compound & symmetry & case & functional & remark & result \\
\hline
C16H12N2O8PtS4 & No. 2 & under 4 GPa pressure & HSE06+D3(BJ) & doubtful: the cell isn't fully relaxed & calculated lowest direct bandgap 2.117 eV \\
Cd8SSe2Te5 & Pmm2 & - & LC-ωPBE & doubtful: differences from other cells or methods may come from unequal k-meshes, smearings or other settings & calculated VBM–CBM gap 5.81 eV \\
FeTi2Ga2 & No. 127 & -1.5% equibiaxial strain in (001) & DFT (PBEsol) & - & out-of-plane strain ε⊥ for the (001) orientation 1.514 % \\
ZrIr3Ge2Si2 & No. 6 & - & DFT (r2SCAN) & - & calculated density 10.69 g cm⁻³; mean NN distance 2.445 Å; unit-cell parameter a 5.769 Å; b 3.754 Å; cell length c 6.293 Å; lattice angle β of the conventional cell 97.66 degrees \\